Formula  Symmetry  System  Theory  Remark  Result
cubic ScPb$_{2}$TaO$_{6}$  Fm$\bar{3}$m, No. 225  -  RPBE  doubtful  m$_{h}$* (harmonic average over directions) 0.797 m0
F8 Hf1 Sn1  P2, No. 3  -  PBE+D3(BJ)  -  D$_{calc}$ 5.458 g/cc; ⟨d$_{NN}$⟩ 1.986 angstrom; a-axis length 4.983 angstrom; cell length b 5.382 angstrom; c-axis lattice parameter 5.237 angstrom; lattice parameter β (conventional cell) 103.3 °
CrI3  -  sheet  LDA  -  ΔH$_{f}$ -0.74 eV per atom
WMoSi4  P2  -  HSEsol  doubtful: the step to a band edge, which was taken from another method's bands, may not hold here  computed energy band gap 0.35 eV
N1 Ti1 W1  P3m1, No. 156  -1.5% uniaxial strain along [0001]  revTPSS  -  mean density of states in a window of roughly ±0.2 eV centred on E$_{F}$ 0.387 states/eV per atom; average v$_{F}$ 5.411 10⁵ m/s
Mg1 S1  P6$_{3}$mc, No. 186  +2.4% biaxial strain in the (0001) plane, other dimensions held  PET-OMAD-S+D3(BJ) (machine-learned potential)  -  strain energy 10.12 meV atom⁻¹; avg. in-plane stress (+ = tension) 2.952 GPa
Ni4AgZn5  P4/mmm  +0.75% uniaxial strain along [110]  PET-OMat-S (machine-learned potential)  -  strain energy 0.230 meV atom⁻¹; uniaxial stress (tension positive) 0.725 GPa
Ga2 In1 O6 Sc1  P$\bar{3}$m1, No. 164  -  PBE  -  m$_{e}$* 0.29 m0
SnWSe4  -  sheet  r2SCAN  doubtful  work function Φ 5.48 eV
Co3 Ni1 Si8  Pm$\bar{3}$m, No. 221  -3% biaxial strain in the (110) plane  PBE  -  computed energy band gap 0.00 eV
MgZn5O6  Cm  +1.2% uniaxial strain along [001]  PBE  -  V/N 12.4 A^3/atom
ordered Hf$_{1.5}$Zr$_{0.5}$NbN$_{3}$  P3m1, No. 156  +2.4% biaxial strain in the (0001) plane  optB88-vdW  -  mean density of states in a window of roughly ±0.4 eV centred on E$_{F}$ 0.394 states/eV per atom